Calculated properties

## the reaction CH2C(O)NC* → CH2CO* + CN* on Ni(111)
r²SCAN+rVV10//rev-vdW-DF2 results
remark: not checked against measurements
ΔE_rxn (species adsorbed separately): -0.23 eV

## amorphous Al2O3 surface with an OH density of 7.2 nm⁻², reaction [CH3S]* + Mo(CO)6 → [CH3S]Mo(CO)5* + CO at a full inhibitor layer of methanethiol (bound by MeSH + OH* → CH3S* + H2O; 4.5 per nm²), less one molecule per cell,, 1.11 nm² supercell
HSE06-D3(BJ)//r²SCAN+rVV10 results
remark: not checked against measurements; one patch of a glass that a learned potential made; the slab has a lower form
final-state energy with products adsorbed, relative to reactants at infinite separation: -0.48 eV
energy of the separated products relative to the separated reactants: -0.30 eV

## TiCl4* → TiCl3* + Cl* on the Si/Ti-terminated C54-TiSi2(131) surface (lattice parameters a < b < c)
optB88-vdW//rev-vdW-DF2 results
remark: this method puts whole depositions too far uphill
ΔE_rxn (species adsorbed separately): -1.11 eV

## amorphous SiO2 with 4.1 OH per nm², reaction O-H* + Ru(dmpd)2 → O-Ru(dmpd)* + Hdmpd (Ru(dmpd)2 = bis(2,4-dimethylpentadienyl)ruthenium), 1.45 nm² cell
HSE06-D3(BJ)//r²SCAN+rVV10 results
remark: not checked against measurements; one patch of a glass that a learned potential made; the slab has a lower form
final-state energy with products adsorbed, relative to reactants at infinite separation: -0.62 eV
energy of the separated products relative to the separated reactants: 0.78 eV
E(separated products) − E(separated reactants), with the surface annealed: 0.68 eV
product desorption energy: 1.41 eV

## the reaction AlH2(N(CH3)3)* → AlH(N(CH3)3)* + H* on Al-terminated RuAl(100)
RPBE//rev-vdW-DF2 results
remark: this method puts whole depositions too far uphill
ΔE_rxn (species adsorbed separately): 0.51 eV

## silicon (100) surface, 2×1 dimer reconstruction, with one hydrogen atom on each dimer atom, reaction Si-H* + SiH3(NSi2H6) → Si-NSi2H6* + SiH4, 1.18 nm² supercell
ωB97M-V//r²SCAN+rVV10 with a CCSD(T) cluster correction results
remark: not checked against measurements
final-state energy with products adsorbed, relative to reactants at infinite separation: -0.44 eV
energy of the separated products relative to the separated reactants: -0.25 eV
product desorption energy: 0.19 eV

## OH-terminated a-MoO3 (4.1 OH/nm²) as a model for molybdenum native oxide, reaction [C4H9O3P]H* + MoO2Cl2 → [C4H9O3P]MoO2Cl* + HCl at a full inhibitor layer of butylphosphonic acid (bound by BuPO3H2 + OH* → PC4H10O3* + H2O; 3.4 per nm²), 1.46 nm² supercell
optB88-vdW//r²SCAN+rVV10 results
remark: not checked against measurements; a chelated product may be lower; one patch of a glass that a learned potential made
final-state energy with products adsorbed, relative to reactants at infinite separation: -0.49 eV
energy of the separated products relative to the separated reactants: -0.22 eV

## CHCHCHCHCHO(a) → CHCCHCHCHO(a) + H(a) on the Mo(110) facet
RPBE//rev-vdW-DF2 results
remark: not checked against measurements
ΔE_rxn (species adsorbed separately): -0.68 eV

## CH3NCH2CH2N* → CH2NCH2CH2N* + H* on Al/Ni-terminated NiAl(110)
rev-vdW-DF2 results
remark: not checked against measurements
ΔE_rxn (species adsorbed separately): 0.28 eV

## CH2OH(a) → HCHO(a) + H(a) on the Ru(10-15) facet
r²SCAN+rVV10//rev-vdW-DF2 results
remark: not checked against measurements
ΔE_rxn (species adsorbed separately): -0.52 eV

## reaction Al(hfac)(CH3)* → Al(CH3)* + hfac* on Rh(211), hfac: hexafluoroacetylacetonate
optB88-vdW//rev-vdW-DF2 results
remark: this method puts whole depositions too far uphill
ΔE_rxn (species adsorbed separately): 0.73 eV

## CH4* → CH3* + H* on Ni/Si-terminated NiSi(111)
r²SCAN+rVV10//rev-vdW-DF2 results
remark: not checked against measurements
ΔE_rxn (species adsorbed separately): -1.16 eV

## step in which adsorbed MoI4 and adsorbed SiCl3 react to give adsorbed MoI3 and adsorbed SiCl3I on Si-terminated tetragonal MoSi2(112)
r²SCAN+rVV10//rev-vdW-DF2 results
remark: this method puts whole depositions too far uphill
ΔE_rxn (species adsorbed separately): -0.25 eV

## conversion of adsorbed Mo(NH2)Cl to adsorbed Mo(HCl)(NH) on Mo/N-terminated β-Mo2N(001)
rev-vdW-DF2 results
remark: this method puts whole depositions too far uphill; the program warned about an electronic state
ΔE_rxn (species adsorbed separately): 2.60 eV

## the reaction CHNH* → HCN* + H* on Ru/Si-terminated CsCl-type RuSi(110)
rev-vdW-DF2 results
remark: not checked against measurements
ΔE_rxn (species adsorbed separately): 0.60 eV

## otherwise clean Ge(001)-2×1 under +1.5% in-plane strain, reaction SiH2* → SiH* + H* (decomposition of an adsorbed fragment; the group's H moves to a surface Ge atom that is two bonds from its site) bridging the two atoms of one dimer (Ge and Ge), 2.64 nm² surface cell
r²SCAN+rVV10 results
remark: not checked against measurements
ΔE_rxn: 0.32 eV